gaseous LaS, name: lanthanum monosulfide by binary-encounter-Bethe (BEB) theory on Hartree-Fock orbitals with an ωB97M-V threshold (remark: not checked against measurements; Hartree-Fock's electronic state may differ from DFT's) -> 50 eV total electron ionisation (EI) cross-section 12.6 Å², 70 eV total electron ionisation (EI) cross-section 12.0 Å², 100 eV total electron ionisation (EI) cross-section 10.7 Å², 200 eV total electron ionisation (EI) cross-section 7.61 Å², 500 eV total electron ionisation (EI) cross-section 4.13 Å², 1000 eV total electron ionisation (EI) cross-section 2.43 Å²
a 6-atom Rh cluster on hydroxylated α-Al2O3(0001), with 15.3 bridging OH per nm², lowest form found, unreacted with the surface by rev-vdW-DF2 (remark: the same calculation in r2SCAN+rVV10 missed its lab check) -> Eb = [n E_adatom/slab − E_cluster/slab − (n − 1) E_slab]/n 2.23 eV, dissociation energy for loss of one atom as an isolated adatom 2.73 eV, E_form per atom (vs. bulk metal) 2.51 eV, Eb/n relative to isolated gas-phase atoms (positive = bound) 3.60 eV, splitting energy into 4-atom + 2-atom adsorbed clusters 4.02 eV, splitting energy into 3-atom + 3-atom adsorbed clusters 4.23 eV
Si0.5Ge0.5(100)-(2×1) with the dangling bond of each dimer atom saturated by one Cl, reaction GeH4 → GeH3* + H*, cell footprint 1.22 nm² by optB88-vdW//r2SCAN+rVV10 (remark: r2SCAN+rVV10 missed its lab check on barriers; one random arrangement of the alloy) -> barrier height measured from the adsorbed state 1.66 eV, energy of the transition state with respect to the separated reactants 1.46 eV
amorphous Ga-Zn-O with Ga:Zn = 1:5, O atom (bonded to 1 Ga and 3 Zn at 1.89 to 2.06 Å), quenched structure 2, no defects by LAK on r2SCAN geometries (remark: such values missed their lab check; a learned potential made the glass) -> oxygen-17 quadrupolar coupling C_Q 2.05 MHz